* (041) Sc₃Ir₂Ge₃ surface in Cmcm: r²SCAN vacuum work function 3.69 eV
* (101̄1) K₆PdSn₂ surface in R3̄m: r²SCAN vacuum work function 1.85 eV